DFT results

When AlB$_3$C$_3$ (P6$_3$22, No. 182) is calculated with DFT-r2SCAN, the formation energy from the elements is -0.02 eV per atom.
We ran DFT-r2SCAN on the (10-12) surface of MnCoSb2 (P-3m1) and found that its surface energy is 0.96 J m⁻².
We ran r2SCAN+rVV10 on an Ag$_2$CdSn$_3$Se$_2$S$_6$(01$\bar{1}$2) slab (R$\bar{3}$m, No. 166) and found that its E$_{vac}$ − E$_{VBM}$ is 5.51 eV.
We ran DFT-HSE06 on KNaSn2O2F6 (Pnma) and found that its computed E$_g$^dir is 4.91 eV, its computed band gap with SOC is 4.91 eV, its ρ is 4.06 g/cm3 and its ΔE vs. competing phases is 82 meV per atom.
When K2BaTe2 (P212121) is calculated with rev-vdW-DF2, the ρ is 3.32 g/cm3 and the ΔE vs. competing phases is 128 meV per atom.
We ran r2SCAN+rVV10 on Na$_2$Zr$_2$In$_2$N (P$\bar{3}$m1, No. 164) and found that its rigidity modulus is 19 GPa and its Young's modulus of elasticity is 51 GPa.
When ScHf$_{11}$N$_{12}$S$_6$ (P31m, No. 157) is calculated with DFT-r2SCAN, the formation energy from the elements is -1.95 eV per atom.
When Ac2O2Te (I4/mmm) is calculated with r2SCAN+rVV10, the formation energy from the elements is -3.32 eV per atom.
When Zn$_9$B$_2$N$_8$ (P2$_1$3, No. 198) is calculated with DFT-r2SCAN, the ε$_{elec}$ from r2SCAN is 7.16.
We ran DFT-r2SCAN on RbIrO$_3$ (P6$_3$/mmc, No. 194) and found that its ρ is 6.54 g/cm3, its ΔE vs. competing phases is 11 meV per atom and its energy of cohesion is 4.44 eV per atom.
When Y3Hf4N8 (R-3m) is calculated with DFT-r2SCAN, the ρ is 9.35 g/cm3, the energy of cohesion is 6.95 eV per atom and the N(E$_F$) is 0.127 per eV per atom.
We ran DFT-r2SCAN on the (103) surface of KNbTeO6 (P41) (remark: may be polar) and found that its surface energy is 1.07 J m⁻².